First-principles data

crystal & space group & theory & remark & result & measured \\
\hline
YGaN2 & P3m1, no. 156 & PBEsol & - & density 5.304 g/cc; mean nearest-neighbour distance 2.019 Å; cell parameter a 3.518 Å; cell parameter along the c axis 5.452 Å; avg. NN distance at the Y site (4 neighbors) 2.194 Å & - \\
LaLiSi3 & I4mm, no. 107 & PBEsol & - & density 4.215 g/cc; mean nearest-neighbour distance 2.604 Å; cell parameter a 4.339 Å; cell parameter along the c axis 9.631 Å; avg. NN distance at the Li site (5 neighbors) 2.479 Å & - \\
minrecordite CaZnC2O6 & - & PBEsol & - & density 3.505 g/cc; mean nearest-neighbour distance 1.481 Å; cell parameter a 4.821 Å; cell parameter along the c axis 15.92 Å; mean bond length at the Ca site for 6-fold coordination 2.354 Å; mean bond length at the Zn site for 6-fold coordination 2.100 Å & density = 3.44 g/cm³ (minrecordite), a = 4.818, c = 16.029 Å (minrecordite) \\
Na4Br3F & Pm-3m, no. 221 & PBEsol & - & density 3.090 g/cc; mean nearest-neighbour distance 2.867 Å; cell parameter a 5.733 Å; mean bond length at the F site for 6-fold coordination 2.867 Å; mean bond length at the Br site for 6-fold coordination 2.867 Å & - \\
Na2HF & P4/mmm & PBEsol & - & density 2.118 g/cc; mean nearest-neighbour distance 2.343 Å; mean bond length at the F site for 6-fold coordination 2.347 Å; mean bond length at the H site for 6-fold coordination 2.347 Å & - \\
CuRh & P4/mmm, no. 123 & PBEsol & - & density 10.96 g/cc; mean nearest-neighbour distance 2.603 Å; mean bond length at the Rh site for 12-fold coordination 2.613 Å; mean bond length at the Cu site for 12-fold coordination 2.613 Å & - \\
Ga2AlAs3 & I-4m2, no. 119 & PBEsol & doubtful & density 4.753 g/cc & - \\
WTaAl2 & P4/mmm & PBEsol & - & density 11.05 g/cc; mean nearest-neighbour distance 2.757 Å; cell parameter a 2.757 Å; cell parameter along the c axis 8.274 Å; avg. NN distance at the W site (12 neighbors) 2.794 Å & - \\